KClF2 (space group R-3m) | DFT (PBEsol) | orientationally averaged effective hole mass (harmonic average) 2.401 m₀
LaNaO₆Zr₂ (space group Pmma), Pmma ordering, 67% unlike pairs | WC | orientationally averaged effective hole mass (harmonic average) 1.826 m₀
MoO₉W₂ (space group Cmmm) | DFT (PBE) (remark: doubtful: the gap is so narrow that the bands may be inverted) | orientationally averaged effective hole mass (harmonic average) 1.917 m₀
InN₂Sc (space group P4/mmm) | LDA+SOC (remark: doubtful) | orientationally averaged effective hole mass (harmonic average) 0.512 m₀
Hf₃O₈Zr (space group P-1) | r2SCAN meta-GGA (remark: doubtful) | orientationally averaged effective hole mass (harmonic average) 1.280 m₀
AlN₂Sc (space group C2/m), +3% shear deformation between [010] and [100] | DFT-LDA | orientationally averaged effective hole mass (harmonic average) 0.415 m₀ | strain-induced change in total energy 4.125 meV per atom | shear component of the stress tensor 4.581 GPa
MgO₂Zn (space group P3m1), uniaxially strained by +2% along [0001], zero transverse strain | DFT (PBEsol) | orientationally averaged effective hole mass (harmonic average) 0.916 m₀ | strain-induced change in total energy 2.376 meV per atom | tension-positive uniaxial stress 3.538 GPa
Al₂GaN₄Sc (space group P4mm) | WC | orientationally averaged effective hole mass (harmonic average) 0.311 m₀
ClCu₃S₃Te (space group R3m), +1% biaxial strain in (11-20), no Poisson relaxation | PW91 (remark: doubtful) | orientationally averaged effective hole mass (harmonic average) 0.971 m₀
C₂SiTi (space group P3m1), (0001) biaxial strain, ε = +1.2% | GLLB-SC | orientationally averaged effective hole mass (harmonic average) 0.510 m₀
cubic perovskite AlO₃Y (space group Pm-3m) | BLYP | orientationally averaged effective hole mass (harmonic average) 0.769 m₀
BeKSb (space group P6₃mc) | DFT (PBEsol) | orientationally averaged effective hole mass (harmonic average) 0.312 m₀
SrPbPI (space group Pmm2) | GLLB-SC | orientationally averaged effective hole mass (harmonic average) 1.008 m₀
W4S5Se3 (space group P3m1), -1% biaxial strain in the (0001) plane | GFN1-xTB (tight binding) | orientationally averaged effective hole mass (harmonic average) 0.820 m₀ | strain-induced change in total energy 2.547 meV per atom | mean in-plane normal stress in the tension-positive convention -2.335 GPa
AlBN₂ (space group P-4m2), (001) biaxial strain, ε = -0.5% | DFT-LDA (remark: doubtful) | orientationally averaged effective hole mass (harmonic average) 0.752 m₀
GeMg₂N₄Si (space group Pc), uniaxial strain ∥ [100]: +1.6% | DFT (PBE) | orientationally averaged effective hole mass (harmonic average) 1.548 m₀